With r2SCAN+rVV10, we obtain for the reaction Ru(EtCp)(dmpd) → C14H19Ru* + H* (by C-H scission; Ru(EtCp)(dmpd) = (2,4-dimethylpentadienyl)(ethylcyclopentadienyl)ruthenium) at a full inhibitor layer of butanethiol (bound by BuSH → C4H9S* + ½ H2; 5.7 per nm²), less one molecule per cell, on Ru(0001) (clean surface) (supercell area of 1.57 nm²) a Bader charge of the reacting Ru atom at the transition state of 0.14 e, a Bader charge of the reacting C atom at the transition state of -0.17 e and a Bader charge of the reacting H atom at the transition state of -0.08 e.